According to RPBE, the (1 3 0) surface of InTi3O (space group Cmcm) has a RPBE adsorption energy of H of -0.80 eV, an adsorption energy of OH calculated with the RPBE functional of -1.683 eV and a DFT-RPBE adsorption energy of atomic hydrogen minus that of OH of 0.88 eV.